Computed values

| crystal | space group | theory | cell parameter a [Å] | lattice constant c [Å] | ρ_calc [g/cm^3] | average nearest-neighbor distance [Å] |
|---|---|---|---|---|---|---|
| tin magnesium oxide SnMgO2 | P4mm, no. 99 | PBE+D3(BJ) | 3.865 | 4.573 | 4.254 | 2.056 |